{"formula": "Ta3Mo2Rh", "sg": "P4/mmm", "xc": "WC", "electronic density of states near the Fermi level (within about 0.4 eV) [states/eV per atom]": 0.660}
{"formula": "TiTe2Se", "sg": "P21/m", "xc": "TM", "electronic density of states near the Fermi level (within about 0.4 eV) [states/eV per atom]": 0.291}
{"formula": "Cu4Ca4SbAs3", "sg": "I4mm", "case": "5 GPa", "xc": "r²SCAN", "electronic density of states near the Fermi level (within about 0.4 eV) [states/eV per atom]": 0.092}
{"formula": "V2Ta3", "sg": "Fmmm", "xc": "r²SCAN", "electronic density of states near the Fermi level (within about 0.4 eV) [states/eV per atom]": 1.474}
{"formula": "SnLa4Se3", "sg": "I4/mmm", "xc": "LDA", "electronic density of states near the Fermi level (within about 0.4 eV) [states/eV per atom]": 0.506}
{"formula": "TaFeSr2O6", "sg": "Fm-3m", "xc": "PBEsol", "remark": "not the ground state", "electronic density of states near the Fermi level (within about 0.4 eV) [states/eV per atom]": 0.201, "near-EF spin polarization [%]": -2.92, "ω_max(Γ) of the simulation cell [cm⁻¹]": 818.4, "largest on-site spin moment [μB]": 3.805}
{"formula": "LaCdSi", "sg": "Cmcm", "xc": "rVV10", "electronic density of states near the Fermi level (within about 0.4 eV) [states/eV per atom]": 0.635}
{"formula": "CdRu3SiGe", "sg": "I4/mmm", "case": "fixed Ru3ZnSiGe cell", "xc": "PBEsol", "electronic density of states near the Fermi level (within about 0.4 eV) [states/eV per atom]": 0.551}